DFT results

With HSE, we obtain for Hg substituting for Ga in Sr2RuGa6 (P-3) (1 in 18) a density of electronic states g(E) within roughly 0.4 eV on either side of the Fermi level of 0.342 states/eV per atom.